C₈H₇ClFNO (Cc, no. 9) was studied in HSE06, where its theoretical energy band gap equals 4.63 eV.